First-principles data

* bare Cu(111), methoxo(methyl)bis(methylcyclopentadienyl)hafnium adsorbed, 1.48 nm² cell, gas at 10 Pa: transition-state theory on optB88-vdW//r2SCAN+rVV10 (remark: not checked against measurements) log10 of the equilibrium fractional coverage by the intact molecule at 250 °C, ignoring reactions -4.2
* wurtzite-phase GaN (0001) layer between two grounded Zr-terminated ZrN (111) contacts, 8 cation planes thick, rock-salt ZrN strained to fit the film, abrupt single-domain model: r2SCAN+rVV10 (remark: this method missed its lab check; carriers spilled into the film in r2SCAN+rVV10, so barriers and fields reflect a pinned band edge, not the interface; includes any change in the interface's bonding) electron barrier with polarization pointing away from the electrode minus that with it pointing toward the electrode -1.85 eV, ferroelectric modulation of the electron barrier height after scaling to a thick film (polarisation away from minus towards the electrode) -1.72 eV, screening length λ_eff -0.057 Å
* Hf [P63/mmc, hexagonal], dissolved Cu: r²SCAN (remark: this method missed its lab check; this route is in doubt) equilibrium activation energy for diffusion by the interstitial mechanism, relative to its most stable site 1.94 eV
* amorphous 1:2:1 indium-gallium-zinc oxide, O atom (bonded to 3 Ga; 2.72 Å from the defect) at an O vacancy (charge 0; the missing O was bonded to 3 Ga; nearest metals Ga at 1.6 Å, Ga at 1.8 Å, Ga at 2.4 Å, Zn at 2.7 Å and Ga at 3.5 Å): HSE06 on r2SCAN geometries (remark: such values missed their lab check; a learned potential made the glass) ¹⁷O quadrupolar coupling constant C_Q 5.63 MHz
* oxygen vacancy with 2 incorporated hydrogen atoms near the interface of amorphous Al2O3 on amorphous InGaZn4O7, 2.2 Å into the amorphous InGaZn4O7 from interface 1: r²SCAN (remark: one site in one model; a lower structure may be missing; the passivant doesn't stay bonded at the defect; includes a wider rearrangement of the stack; not checked against measurements) binding energy relative to 2 separated H interstitials 6.9 Å deep in amorphous InGaZn4O7 (positive for binding), with the Fermi level at the a-InGaZn4O7 VBM -1.31 eV, binding energy (positive if bound) relative to 2 separate atoms of interstitial H 6.9 Å into the amorphous InGaZn4O7, Fermi level at mid-gap of amorphous InGaZn4O7 -1.31 eV
* bcc Mo Σ5 (210)[001] symmetrical tilt grain boundary with C impurity, one solute atom per 0.89 nm²: r²SCAN (remark: this method missed its lab check) min E_seg vs. interstitial solute in bulk Mo (E_seg < 0: segregation favored) -2.31 eV
* the CsCl-type RuAl(110) / 7 atomic planes of N-terminated rock-salt TaN(111) / CsCl-type RuAl(110) junction, listed from the bottom up, matched at 8:12:8 surface cells, strained by up to 3%, each crystal's close-packed rows turned from the last one's by 7° then 7°: RPBE (remark: the same calculation in r2SCAN missed its lab check; an idealized interface; a layer is distorted or partly rebuilt) work of adhesion between TaN and upper RuAl 1.04 J/m2
* Zr5Sb4 [P63/mcm, hexagonal], r2SCAN structure: LAK + Boltzmann transport with a constant relaxation time (remark: the same calculation in r2SCAN missed its lab check on Hall coefficients for a constant mean free path; the mean Hall coefficient's sign depends on the scattering that is assumed; so anisotropic that a polycrystal's value can lie far from the mean) ordinary RH (B ∥ a, B → 0, 295 K) -9.59 ×10⁻¹⁰ m³/C, weak-field ordinary Hall constant at 295 K for a c-axis field (positive if hole-like) 6.88 ×10⁻¹⁰ m³/C, 295 K ordinary Hall coeff. (low field, avg. over directions, − for electrons, + for holes) -4.10 ×10⁻¹⁰ m³/C
* O-doped layered hexagonal AlN, held flat, with O on 6.25% of anion sites and 2.08% of cation sites vacant for compensation, stress-free, Al47N45O3 cell: r2SCAN+rVV10 volume per cation 19.31 Å^3, axial ratio c/a 1.253
* Ru2Si [Pnma], Si on Ru's site paired with one Ru vacancy: r²SCAN (remark: not checked against measurements; a lower path may exist) migration volume along a 1.4 Å^3, effective attempt frequency ν* from the Vineyard formula, a direction 8.4 THz, magnitude of the imaginary frequency at the saddle point for migration along a 3.6 THz
* bare amorphous InGaZnO4 substrate, C atom (in C6H18N3Si; bonded to 3 H and N; C-N 1.48 Å) of reacted SiH(NMe2)3 (split into C6H18N3Si (on O and Zn) and H (on Ga)), coverage 0.86 per nm²: HSE06 ΔSCF on r2SCAN+rVV10 geometries (remark: its lab check passed, but had no case like this; one small patch, and a learned potential made the glass; other products may be lower) C 1s core ionization energy (relative to the vacuum level of the surface with no adsorbate, calibrated using one experimental peak) 291.98 eV
* substrate-free 1L 1T-PtSe2 containing an intralayer C interstitial: HSE (remark: the same atoms are lower as another defect; such sites, shapes and spins missed their lab check) total magnetic moment (spin only) in charge state -1 1 μB, shortest C–Se interatomic distance at charge -1 1.89 Å, atomic charge of C by Bader partitioning, total charge -1 -0.53 e
* HfO2(-111) (monoclinic, hydroxylated, terminal OH 2.3/nm², bridging OH 2.3/nm²), reaction aniline → NHPh* + H* (by N-H scission), 1.31 nm² cell: optB88-vdW//r2SCAN+rVV10 (remark: not checked against measurements; the reference surface relaxed to a lower form; the surface rearranged as it relaxed) reaction energy with the products still adsorbed and the surface annealed, referenced to the separated reactants -0.92 eV
* alpha-Ga2O3, substitutional H impurity at the O site (HO), charge +1, no free-carrier scattering, 1e20 defects/cm³, averaged over directions: HSE06 (partly with r2SCAN force constants) + T-matrix and Boltzmann transport (remark: the same calculation in r2SCAN missed its lab check on dopants that give free carriers; the defect's scattering is probably a little low) lattice thermal conductivity κL at 300 K for a boundary mean free path of 20 nm 5.41 W m-1 K-1, lattice thermal conductivity κL at 300 K for a boundary mean free path of 100 nm 8.10 W m-1 K-1, lattice thermal conductivity κL at 300 K for a boundary mean free path of 1000 nm 11.6 W m-1 K-1
* supported Ag4 cluster on the bare (10-10) facet of ZnO in the wurtzite (B4) structure, lowest flat-lying form: r2SCAN+rVV10 smallest Ag-Ag separation within the cluster 2.63 Å, d_min(O_surf) 2.27 Å, Bader charge transfer from the cluster to the support (positive when the cluster loses electrons) 0.44 e, Hirshfeld net spin population N↑ − N↓ of the cluster 0.0 μB, cluster–support adhesion energy, E_adh (gas-phase cluster fixed in the adsorbed geometry as reference, positive for binding) 4.15 eV
* Be–Tl pair (neutral atoms, isolated), lowest electronic state found, head-on collision, by centre-of-mass energy: scalar-relativistic CCSD(T) (remark: not checked against measurements) minimum approach distance at an energy of 1000 eV 0.4038 Å